Simulation summary

According to r2SCAN+rVV10, C2As2F12N2Te4 (P21/c) (at 8 GPa) has a calculated band gap of 1.30 eV.
According to DFT-HSE06, thallium lithium manganese hydride (Tl2LiMnH6) (P-3m1) (remark: doubtful) has a calculated band gap of 1.20 eV.
At the HSE06+D3(BJ) level, C4H6Cl10Si4 (P-1) (at 4 GPa) shows a calculated band gap of 6.18 eV.
According to DD-r2SCANH, NaAs4N3O6 (P6/mmm) has a calculated band gap of 5.53 eV.
According to r2SCANh, Al4CO4 (aluminium tetraoxycarbide) (Cmc21) (+1% uniaxial strain along [100]) has a calculated band gap of 5.03 eV.
According to DFT-PBEsol, Au2Al2SeS3 (C2) has a calculated band gap of 1.60 eV.
At the AK13 level, cadmium mercury zinc sulfide (Cd2Hg3ZnS6) (Cm) (at 4 GPa) shows a calculated band gap of 1.60 eV.
According to DFT-HSE06, AuAgK2Rb2P2 (Pm) (+1.5% biaxial strain in the (010) plane, other dimensions held) has a calculated band gap of 1.70 eV.
According to vdW-DF-cx, AgZn5 intermetallic (Cmmm) (-2.25% uniaxial strain along [010]) has a calculated band gap of 0.00 eV.
At the revPBE0 level, Y2SiCrO8 (I-4) (at 2 GPa) shows a calculated band gap of 2.75 eV.
At the DFT-HSE06 level, Ir3Si2 (P-3m1) (-1% biaxial strain in the (0001) plane) shows a calculated band gap of 0.00 eV.
According to DFT-r2SCAN, TaRh2B4 (Immm) has a calculated band gap of 0.00 eV.
According to DFT-PBEsol, Ca4As2HBr (R-3m) (R-3m order with 20% unlike pairs) (remark: doubtful: the cell's symmetry or starting geometry may have kept it from a lower structure) has a calculated band gap of 0.00 eV.
According to GW (G₀W₀@HSE06), AlGa4BAs6 (P3m1) has a calculated band gap of 0.92 eV.
At the DFT-HSE06 level, B19 PtTi (Pmma) shows a calculated band gap of 0.00 eV.
At the MS2 level, AlIn2BN4 (Pm) shows a calculated band gap of 1.06 eV.